Computed values

Within HSE06, SrAg2S2 (I41/amd) is found to have a mean atomic volume of 24.3 Å^3/atom. Sn₂GeSi₅ (P3m1) (biaxial ε_∥ = -1.6%, (0001) plane) was studied in PBEsol, where its mean atomic volume equals 23.0 Å^3/atom. Within HSE12, LaYCo (Immm) (+1.6% uniaxial strain along [100]) is found to have a mean atomic volume of 26.4 Å^3/atom. RbLi₂InBr₅Cl (P1) was studied in PBEsol, where its mean atomic volume equals 31.2 Å^3/atom.